Simulation summary

compound	space group	case	method	remark	result
molybdenum trioxide-II	-	Mo-site P, 12.5% P	rVV10	-	net spin moment of the cell 1 μB; largest spin moment on one atom 0.474 μB
ScNbGe	I4/mmm, #139	(001) surface, 14.8 Å film	DFT-HSE06	-	computed band gap 0.00 eV
Ba3Sr2In4	P-3m1, #164	(10-11) surface, 13.8 Å film	DFT-r2SCAN	-	density of states within about 0.2 eV of the Fermi level 0.628 states/eV per atom
Ga6AsSb5	R3	Si substituting for Ga (site 4 of 4), 1 in 12	DFT-r2SCAN	-	lattice constant a 7.414 Å; lattice constant c 21.01 Å; mean distance from the doped site to its 4 nearest neighbours 2.607 Å; change in volume per atom 0.191 %
Au3In5Sb	Imm2, #44	(010) surface, 20.9 Å film	DFT-PBEsol	-	computed band gap 0.00 eV
SrCaCu2As2	P-3m1	(11-20) surface, 8.3 Å film	AM05	doubtful: it includes the strain energy of another functional's geometry	surface energy 1.07 J/m2
Ba2SiSe2S2	P2_1/m, #11	-	MACE-MPA-0 (machine-learned potential)	-	volume 29.7 Å³/atom
CaMnSb2	P4/nmm	-	DFT-r2SCAN	not the ground state	density of states within about 0.2 eV of the Fermi level 0.474 states/eV per atom; spin polarisation near the Fermi level 2.59 %; largest spin moment on one atom 3.734 μB